DFT results

| Crystal | Space group | System | Theory | Density of states within about 0.4 eV of the Fermi level [states/eV per atom] |
|---|---|---|---|---|
| Nb3B4 | #12 | substitutional cadmium impurity at the niobium site (7-fold site), 1/15 substitution | r2SCAN+SOC | 0.247 |
| Hf5IrGa2 | #69 | neutral iridium vacancy, 32 atoms/cell | r2SCAN | 0.874 |